At the r²SCAN-D4//ωB97X-D3(BJ) level, the gas-phase protolysis SiCl2(OH)2 + H2O → SiCl(OH)3 + HCl (remark: the same calculation in ωB97M-V missed its lab check on activation energies; part of the path wasn't followed, so the barrier may be higher) shows an enthalpy barrier at 298 K with respect to the free reactants on the singlet potential energy surface of 42.7 kJ/mol. At the CCSD(T)//ωB97X-D3(BJ) level, the protonolysis reaction SiH2Cl2(g) + PH3(g) → PH2SiHCl2(g) + H2(g) (remark: the same calculation in ωB97M-V missed its lab check on activation energies) shows an enthalpy barrier at 298 K with respect to the free reactants on the singlet potential energy surface of 236.6 kJ/mol. According to r²SCAN-D4//ωB97X-D3(BJ), the protonolysis reaction Hf(CH3O)3(NH2)(g) + NH3(g) → Hf(CH3O)2(NH2)2(g) + CH3OH(g) (remark: the same calculation in ωB97M-V missed its lab check on activation energies; the saddle lies below the separated products) has an enthalpy barrier at 298 K with respect to the free reactants on the singlet potential energy surface of 15.0 kJ/mol. According to PW6B95-D3(BJ)//ωB97X-D3(BJ), the gas-phase ligand exchange MoO2(acac)2 + Al(CH3)3 → MoO2(acac)(CH3) + Al(acac)(CH3)2 (acac: acetylacetonate) (remark: not checked against measurements) has an enthalpy barrier at 298 K with respect to the free reactants on the singlet potential energy surface of -24.6 kJ/mol. At the r²SCAN-D4//ωB97X-D3(BJ) level, the gas-phase protolysis Ni(CH2CHCH2)Cp + H2O2 → Ni(OOH)Cp + CH3CHCH2 (remark: the same calculation in ωB97M-V missed its lab check on activation energies; part of the path wasn't followed, so the barrier may be higher) shows an enthalpy barrier at 298 K with respect to the free reactants on the singlet potential energy surface of 38.4 kJ/mol. According to PW6B95-D3(BJ)//ωB97X-D3(BJ), the formation of RuH(PF3)4 and CH4 from RuH2(PF3)4 and CH3 via gas-phase abstraction (remark: the same calculation in ωB97M-V missed its lab check on activation energies) has an enthalpic barrier at 298 K from infinitely separated reactants along the doublet reaction path of -4.6 kJ/mol. According to ωB97M-V//ωB97X-D3(BJ), the exchange reaction HfH(CH3O)3(g) + SiH4(g) → HfH2(CH3O)2(g) + SiH3OCH3(g) (remark: not checked against measurements; the saddle lies below the separated products) has an enthalpy barrier at 298 K with respect to the free reactants on the singlet potential energy surface of 45.8 kJ/mol. According to r²SCAN+rVV10//PBE0-D3(BJ), the gas-phase reaction CH2CCHNH2 → CHCCHNH + H2 (remark: the same calculation in ωB97M-V missed its lab check on main-group barriers) has an enthalpy of activation at 298 K for a single step of 276.2 kJ/mol. According to ωB97M-V//ωB97X-D3(BJ), the gas-phase abstraction by NH2 from Sb(N(CH3)2)3, giving Sb(CH3NCH2)(N(CH3)2)2 + NH3 (remark: this method missed its lab check on activation energies) has an enthalpic barrier at 298 K from infinitely separated reactants along the doublet reaction path of 12.2 kJ/mol. At the ωB97M-V//ωB97X-D3(BJ) level, the exchange reaction SiH2(CH3)2(g) + BH3(g) → SiH3CH3(g) + BH2CH3(g) (remark: not checked against measurements) shows an enthalpy barrier at 298 K with respect to the free reactants on the singlet potential energy surface of 48.5 kJ/mol. At the PW6B95-D3(BJ)//ωB97X-D3(BJ) level, the gas-phase oxidative addition RuCl4 + H2O → RuH(OH)Cl4 (remark: the same calculation in ωB97M-V missed its lab check on activation energies; the saddle lies below the product; a ground state's spin is unsure; spin-contaminated) shows an activation enthalpy at 298 K relative to the separated reactants on the triplet surface of 248.8 kJ/mol. According to ωB97M-V//ωB97X-D3(BJ), the protonolysis reaction SiH3N(CH3)2(g) + CH3C(O)OH(g) → SiH3OC(CH3)(O)(g) + HN(CH3)2(g) (remark: this method missed its lab check on activation energies) has an enthalpy barrier at 298 K with respect to the free reactants on the singlet potential energy surface of -26.4 kJ/mol.